1. 4H-SiC (P6₃mc), iron interstitial defect (Feᵢ), 4H polytype, charge +1, spin 3/2, about C3v symmetry, nucleus: C with 4 Si at 1.89 to 1.94 Å and 1 Fe at 2.36 Å, 2.36 Å from the atom with the most spin, mean of 3 alike: r²SCAN on HSE06 geometries (remark: in a test radical the isotropic part was over 25% off the all-electron value) isotropic ¹³C hyperfine coupling a 13.7 MHz, axial ¹³C hyperfine coupling b (A∥ = a + 2b) 2.42 MHz